{"formula": "clean (110)-oriented molybdenum surface", "case": "one impact of a neutral 25 eV Ar atom, incident along the normal, on a line that passes 0.87 Å from Mo at the top and 0.84 Å from Mo 2.1 Å below the top, slab at 0 K", "xc": "r2SCAN molecular dynamics", "remark": "one trajectory, not a mean", "final Ek(remaining atoms) at t = 349 fs [eV]": 3.26, "change in potential energy ΔU at the end of the trajectory, t = 349 fs [eV]": 5.67, "energy extracted by the damping forces emulating the rest of the solid over the whole 349 fs run [eV]": 6.88}
{"formula": "dissociation of an isolated SiOCl2 molecule into SiOCl and Cl⁻ upon capture of a free electron", "xc": "B2GP-PLYP-D3(BJ)//ωB97X-D3(BJ)", "remark": "not checked against measurements", "Eth (thermochemical, 0 K) [eV]": 0.74}
{"formula": "amorphous multicomponent oxide with In, Ga and Zn cations in a mole ratio of 2:1:3", "case": "H atom (neighbours In at 1.84 Å (which has 4 O), In at 2.34 Å (5 O); nearest O at 2.51 and 2.78 Å) at an O vacancy holding one H (charge +1; as H on metal; the missing O was bonded to 2 In, 1 Ga and 1 Zn; nearest metals In at 2.1 Å, In at 2.3 Å, Ga at 2.3 Å, Zn at 3.0 Å and Zn at 3.4 Å)", "xc": "LAK on r2SCAN geometries", "remark": "such values missed their lab check, which had only other elements; a learned potential made the glass", "²H quadrupolar coupling constant (C_Q) [MHz]": 0.041, "electric-field-gradient (EFG) asymmetry η": 0.20}
{"formula": "otherwise clean Ge(001)-2×1, strained by −3.0% in its plane", "case": "reaction H* + H* → H2(g) (recombinative desorption) at neighbouring atoms of two dimers in one row (Ge-H and Ge-H), 2.41 nm² cell", "xc": "r2SCAN+rVV10", "remark": "this method missed its lab check on barriers; a state with two lone dangling bonds may have a lower, spin-polarized form", "forward reaction barrier, Ea,fwd [eV]": 1.82, "energy barrier of the reverse surface reaction, from adsorbed products [eV]": 0.78}
{"formula": "excess Mo atom in non-crystalline Ni60Nb40", "case": "starting positions at the largest voids, after relaxation, mean over sites", "xc": "RPBE on r2SCAN geometries", "remark": "the same calculation in r2SCAN missed its lab check; a learned potential made the glass; some hops end in hardly any well; single hops understate the barrier to diffusion", "energy barrier of the most facile single hop [eV]": 1.48}
{"formula": "the aqueous conversion of [Cu(C2H3N3)(H2O)5]²⁺ (octahedral, doublet, ligand bound by 1 ring N, protonated at ring N) to [Cu(C2H3N3)(H2O)4]²⁺ (square pyramidal, doublet, ligand bound by 1 ring N, protonated at ring N)", "case": "balanced by liquid water; ligand, in any protonation state: 1,2,3-triazole", "xc": "PBE0-D3(BJ)/SMD//B3LYP-D4 with no outer waters", "remark": "not checked against measurements", "change in standard Gibbs free energy at 25 °C [kJ/mol]": 5.8}
{"formula": "monoclinic HfO2", "case": "substitutional Ir impurity at the Hf site (IrHf)", "xc": "HSE06", "remark": "spin-orbit coupling matters here, and is left out; less sure for a partly filled d or f shell; the host's gap may be too narrow", "trap level Et − Ev (+2/+1) [eV]": 0.83, "trap depth Ec − Et (+2/+1) [eV]": 4.85, "trap level Et − Ev (+1/0) [eV]": 1.64, "donor ionization energy (+1/0) [eV]": 4.04, "acceptor ionization energy (0/-1) [eV]": 2.60, "trap depth Ec − Et (0/-1) [eV]": 3.09}
{"formula": "WO(C2H4)Cl3 on W(110)", "xc": "optB88-vdW//rev-vdW-DF2", "remark": "the same calculation in rev-vdW-DF2 missed its lab check; a bond is so stretched that an adsorbate may be little more than its pieces; some starts fell apart, so it may be short-lived", "formation energy relative to W(s), CH4(g), HCl(g), H2O(g) and H2(g) [eV]": -3.97}
{"formula": "gaseous IrO2Cl2", "case": "name: dichlorodioxoiridium", "xc": "ωB97M-V without VV10//ωB97X-D3(BJ)", "remark": "not checked against measurements", "mean static electronic polarizability ⟨α⟩ [Å^3]": 11.1}
{"formula": "wurtzite ZnO with In on 4.17% of the cation sites and compensating vacancies on 2.08% of the cation sites", "case": "stress-free, one quasi-random Zn45In2O48 cell", "xc": "LDA", "remark": "not checked against measurements; the gap is narrow, which makes responses unsure", "piezoelectric coupling coefficient kt^2 [%]": 17.7}
{"formula": "amorphous In-Ga-Zn oxide (In:Ga:Zn = 2:1:1)", "case": "O atom (bonded to 1 In, 1 Ga and 1 Zn; 3.75 Å from the defect) at an O vacancy (charge +2; the missing O was bonded to 2 In, 1 Ga and 1 Zn; nearest metals In at 2.1 Å, Zn at 2.4 Å, Ga at 2.4 Å, In at 2.7 Å and In at 3.5 Å)", "xc": "LAK on r2SCAN geometries", "remark": "such values missed their lab check; a learned potential made the glass; the structure isn't a minimum in HSE06", "nuclear quadrupole coupling constant C_Q of ¹⁷O [MHz]": 4.55}
{"formula": "gaseous ReO(OH)⁺", "case": "quartet, cation of: hydroxooxorhenium", "xc": "ωB97X-D3(BJ)", "ω_1 (harmonic, 6 modes in ascending order) [cm^-1]": 187, "ω_2 (harmonic, 6 modes in ascending order) [cm^-1]": 572, "ω_3 (harmonic, 6 modes in ascending order) [cm^-1]": 650, "ω_4 (harmonic, 6 modes in ascending order) [cm^-1]": 850, "ω_5 (harmonic, 6 modes in ascending order) [cm^-1]": 1133, "ω_6 (harmonic, 6 modes in ascending order) [cm^-1]": 3802}